monoclinic ZrO2 (space group P21/c), La on Zr's site next to Ti on Zr's site, charge -1 | r2SCAN meta-GGA (remark: such values missed their lab check) | initial-state O 1s core-level shift (CLS, binding-energy scale) from pristine bulk for one atom in the shell 3.2 Å from the defect center, higher in value of the shell's 2 site classes -0.42 eV | O 1s E_B(defective) − E_B(pristine) in the initial-state picture for an atom 3.3 Å from the defect centre -0.79 eV | O 1s E_B(defective) − E_B(pristine) in the initial-state picture for an atom 3.5 Å from the defect centre -0.11 eV | oxygen 1s initial-state core-level shift (CLS) in binding energy with respect to the pristine crystal, for the one atom with the lower value among 2 inequivalent types 4.0 Å from the center of the defect -0.36 eV | initial-state O 1s core-level shift (CLS, binding-energy scale) from pristine bulk for one atom in the shell 4.0 Å from the defect center, higher in value of the shell's 2 site classes -0.09 eV | O 1s E_B(defective) − E_B(pristine) in the initial-state picture for an atom 4.3 Å from the defect centre -0.39 eV
monoclinic HfO2, Cu–Sn defect pair (Cu_i–Sn_Hf), defect charge of -1 | r2SCAN meta-GGA (remark: such values missed their lab check) | oxygen 1s initial-state core-level shift (CLS) in binding energy with respect to the pristine crystal, for the one atom with the lower value among 2 inequivalent types 3.1 Å from the center of the defect -0.26 eV | initial-state O 1s core-level shift (CLS, binding-energy scale) from pristine bulk for one atom in the shell 3.1 Å from the defect center, higher in value of the shell's 2 site classes -0.07 eV | O 1s E_B(defective) − E_B(pristine) in the initial-state picture for an atom 3.3 Å from the defect centre -0.33 eV | O 1s E_B(defective) − E_B(pristine) in the initial-state picture for an atom 3.5 Å from the defect centre -0.22 eV | O 1s E_B(defective) − E_B(pristine) in the initial-state picture for an atom 4.2 Å from the defect centre -0.45 eV | O 1s E_B(defective) − E_B(pristine) in the initial-state picture for an atom 4.5 Å from the defect centre -0.37 eV